Calculated properties

crystal, space group, system, functional, remark, result
Ti₃V₂Al, Cmmm, -, WC, -, ΔE_f -0.08 eV atom⁻¹
CuHgSI (100) surface, Pna2₁, 10.6 Å film, hybrid DFT (HSE06), -, E_vac − E_CBM 3.73 eV
Ba₃Pt₄Sn₄, I4̄2m, -, DFT-PBEsol, -, density of states N(E) averaged over approximately E_F ± 0.4 eV 0.625 states/eV per atom
MgZn₃Se₃Te (112̄0) surface, R3m, 6.2 Å film, DFT-PBEsol, -, IP 5.60 eV
CsHgBrI₂ (100) surface, P2₁/m, 7.8 Å film, DFT (LDA), doubtful: it includes the strain energy of another functional's geometry, surface formation energy 0.07 J m-2
Li₄Ti₄Pt₄Al₃Ga, I4mm, -, DFT (r2SCAN), -, ΔE_f -0.58 eV atom⁻¹
LiSr₄B₃N₆, Im3̄m, "neutral vacant N site, 28-atom cell, from the pure elements", DFT (r2SCAN), -, defect formation enthalpy ΔH_f 4.18 eV
Hf₃CP, Cmcm, "S-for-C substitution, 1 in 6", r2SCAN+SOC, doubtful: it includes the strain energy of another functional's geometry, ΔE_sub -0.23 eV